[PBEsol on rescaled r2SCAN geometries] CoSi₂ (space group Fm3̄m), unsupported (100) film with a thickness of 1.24 nm, made, 9 atomic layers, Si-terminated on both sides, ordered Cl adlayer of 7.1 atoms/nm² on the top surface, T = 300 K, transport along [001] (remark: not checked against measurements): ballistic-limit G/W (chemical potential shift Δμ = -0.2 eV) = 12.9 G₀/nm, ballistic-limit G/W (chemical potential shift Δμ = -0.1 eV) = 12.5 G₀/nm, ballistic-limit G/W (chemical potential shift Δμ = +0.1 eV) = 12.2 G₀/nm, ballistic-limit G/W (chemical potential shift Δμ = +0.2 eV) = 11.0 G₀/nm
[PBE0-D3(BJ)/SMD//B3LYP-D4] aqueous Si-O scission with HF₂⁻ as the etching species (Si(OH)F₂-OSiH₃ cluster for SiO₂), 1 further explicit water, etchant at 1 mol/L, associative path (remark: this method missed its lab check; with so few waters the separated reactants lie too high, so the etchant seems too reactive): ΔG of the reactant complex vs. separated reactants (25 °C) = 9.8 kJ/mol, G(TS1) − G(separated reactants) for Si–F bond formation with H transfer at 25 °C = 23.5 kJ/mol, ΔG(separated reactants → intermediate adduct) at 25 °C = -3.4 kJ/mol, G(TS2) − G(separated reactants) for Si–O bond breaking with H transfer at 25 °C = 34.7 kJ/mol, free energy of the product complex with respect to the isolated reactants at 25 °C = -16.3 kJ/mol
[r2SCAN with semicore states] non-crystalline Ga-Zn oxide of metal composition Ga:Zn = 2:1, Ga atom (bonded to 4 O at 1.81 to 1.91 Å) (the higher in coupling of 2 such), quenched, defect-free, sample ID 2 (remark: such values missed their lab check; a learned potential made the glass): gallium-71 quadrupolar coupling C_Q = 30.4 MHz
[rev-vdW-DF2 with spin-orbit coupling] stack of two MoSSe monolayers with opposing dipoles (S-Mo-Se/Se-Mo-S) in the AbA BcB arrangement, stacking order: bottom → top, anions: uppercase, doping: symmetric dual gate, carrier temperature: 300 K, geometry: fixed, step: top vacuum − bottom vacuum, each extrapolated to midway between the outermost atoms (remark: the same calculation in r2SCAN+rVV10 missed its lab check): electrostatic potential step Δφ at a 2D hole density of 3×10¹³ cm⁻² = -18.7 mV, electrostatic potential step Δφ at a 2D hole density of 1×10¹³ cm⁻² = -30.7 mV, electrostatic potential step Δφ at a 2D hole density of 0.3×10¹³ cm⁻² = -36.9 mV, potential step at charge neutrality = -40.1 mV, potential step at an n-type carrier density of 0.3×10¹³ cm⁻² = -37.3 mV, potential step at an n-type carrier density of 1×10¹³ cm⁻² = -31.2 mV